{"formula": "V2Al2O7(001)", "sg": "C2/c, no. 15", "case": "4.8 Å thick film", "xc": "LDA+U", "ionisation energy [eV]": 5.8}
{"formula": "InSbSe3", "case": "Pb-on-In substitution in a sheet, 14.3% Pb doping", "xc": "HSEsol", "remark": "doubtful", "ionisation energy [eV]": 5.5}